* La$_2$LiAuIn$_4$ intermetallic [No. 38]: HSEsol+SOC theoretical bandgap 0.00 eV
* barium manganese oxide (BaMn$_3$O$_6$) [No. 12]: PBE+U lattice constant a 21.23 Å, unit cell dimension b 4.048 Å, c-axis lattice parameter 5.768 Å, ∠(a, c) of the conventional cell 98.40 degrees
* scandium aluminum antimonide (ScAlSb$_2$) [No. 186]: rev-vdW-DF2 formation energy from the elements -0.37 eV/atom
* Mn$_5$Ru intermetallic [No. 38]: DFT (PBEsol) average DOS within approximately ±0.2 eV of the Fermi level 1.233 states/eV per atom
* bismuth ruthenium titanium oxide (Bi$_2$RuTiO$_6$) [No. 12], 16 GPa: WC average DOS within approximately ±0.2 eV of the Fermi level 0.315 states/eV per atom
* Zr$_4$SnC$_2$Se [No. 187]: DFT-LDA (remark: doubtful: it includes the strain energy of another functional's geometry) formation energy from the elements -1.11 eV/atom
* C4H3N3 [Pc], at 6 GPa: rVV10 (remark: without LO-TO splitting) highest Γ-point phonon frequency 3230 1/cm
* Mo$_8$Cr intermetallic [No. 139], (001)-plane biaxial strain: +2%: PET-OMAD-S (machine-learned potential) V/N 15.3 Å³/atom
* Y$_3$CoZn$_2$ intermetallic [No. 123]: DFT (PBEsol) lattice constant a 3.419 Å, c-axis lattice parameter 10.50 Å, theoretical density 6.176 g/cc, mean nearest-neighbor separation 2.953 Å, smallest first-neighbour distance of cobalt 2.895 Å, longest center-to-vertex distance in the Co coordination polyhedron 2.895 Å
* potassium aluminum telluride (KAlTe$_2$) [No. 84], +3% biaxial (001) strain at constant perpendicular cell length: M08-SO theoretical bandgap 4.30 eV
* Zr$_5$Au$_3$ intermetallic [No. 123]: DFT (PBEsol) V/N 20.2 Å³/atom
* magnesium tin oxide (MgSn$_5$O$_6$) [No. 99], (001)-plane biaxial strain: +2%: DFT (r2SCAN) harmonic mean of the directional hole effective masses 1.475 m₀
* Sb2Ga2SSe5 [Cm], +0.75% uniaxial strain along [001]: r²SCAN+D3(BJ) V/N 24.4 Å³/atom
* cesium beryllium arsenide (CsBe$_4$As$_3$) [No. 123]: DFT (PBEsol) V/N 18.3 Å³/atom
* Co$_3$Mn intermetallic [No. 187]: SevenNet-0 (machine-learned potential) V/N 10.4 Å³/atom
* TiCoPtZn intermetallic [No. 216]: DFT (r2SCAN) (remark: not the ground state) V/N 13.7 Å³/atom